Calculated properties

| formula | space group | functional | atomic volume [Å^3/atom] |
|---|---|---|---|
| CsRbLiAlH6 | P3m1 | PET-OMat-S (machine-learned potential) | 16 |